Calculations on a carbon-on-hafnium substitution in orthorhombic HfO<sub>2</sub> in No. 29 with r²SCAN with HSE06 band edges (remark: an unsure finite-size correction; a charge may not be stable; the host's gap may be too narrow) yield a transition level above valence band (-3/-4) of 4.95 eV and a transition level below conduction band (-3/-4) of 1.13 eV.
Calculations on an extra Na atom in amorphous ZrSiO4 (charge +1, mean over cells) with PBEsol on r²SCAN geometries (remark: not checked against measurements; a learned potential made the glass) yield a barrier to migrate 10 Å from its lowest site of 1.55 eV.
Calculations on a lithium-on-cadmium substitution in zinc-blende CdS in No. 216 (in the growth that favours it most, with chemical potentials relative to the elements of -2.27 eV for Li and -1.61 eV for Cd) with r²SCAN with HSE06 band edges (remark: not checked against measurements) yield a formation energy with Fermi level at valence band top (charge +1) of 0.94 eV, a formation energy with Fermi level at valence band top (charge -1) of 1.56 eV and a formation energy with Fermi level in mid gap of 0.51 eV.
Calculations on a Ga dangling bond with two As and one O back-bond near the Al<sub>2</sub>O<sub>3</sub>/Ga-terminated GaAs(001) interface (0.5 Å into the GaAs from interface 2, the lower cation-terminated (001) face of GaAs against Al2O3, total charge 0, reaction: Ga• + H2 → Ga-H + H) with LC-ωPBE + transition-state theory with a kT/h prefactor (remark: one path at one site in one model; the released atom ends up bonded, not free; not checked against measurements) yield a log10 of the zero-point-corrected forward rate per second (at 125 °C) of 6.1, a log10 of the zero-point-corrected forward rate per second (at 400 °C) of 9.1, a log10 of the zero-point-corrected reverse rate per second (at 125 °C) of 1.5 and a log10 of the zero-point-corrected reverse rate per second (at 400 °C) of 6.4.
Calculations on SiMe3(OEt) adsorbed on Ru(0001), with a full layer of H in fcc hollows (coverage 0.99 per nm², intact) with vdW-DF2 (remark: not checked against measurements) yield an adsorption energy (negative if bound) of -0.50 eV.
Calculations on the Ia-3 phase of In<sub>2</sub>O<sub>3</sub> with lutetium incorporated at 3.12% of its indium sites (9.5×10²⁰ dopants per cm³) (periodic array of neutral dopants, site beside 6 O, at the undoped r2SCAN lattice, site symmetry 2, no spin-orbit coupling) with HSE06 on r²SCAN geometries (remark: not checked against measurements; another form is close in energy, and other methods may prefer it) yield a band velocity relative to the undoped band's (corrected for the array's band folding, conduction band, at the level that one electron per dopant would reach) of 0.98, a spectral weight kept by the unfolded band (conduction band, at the level that one electron per dopant would reach) of 98 %, a share of the band on Lu (conduction band, at the level that one electron per dopant would reach) of 0.6 % and a share of the band on the replaced atom before doping (conduction band, at the level that one electron per dopant would reach) of 1.6 %.
Calculations on PH2 adsorbed on Cu(111) with RPBE//rev-vdW-DF2 (remark: the same calculation in rev-vdW-DF2 missed its lab check) yield a formation energy (against PH3(g) and H2(g)) of -0.20 eV.
Calculations on polar orthorhombic (Pca21) Hf0.5Zr0.5O2 with Y on 12.5% of the cation sites and compensating vacancies on 3.12% of the O sites (stress-free, one quasi-random Hf14Zr14Y4O62 cell, uniform polarization reversal with oxygen crossing the cation planes, through Pbcm) with GGA-PBEsol (remark: not checked against measurements) yield a switching barrier of 164.2 meV per formula unit, an energy of the reversed state relative to the start, with the dopants left in place of 19.9 meV per formula unit and a spontaneous polarization (half the charge switched along c) of 70.6 μC/cm².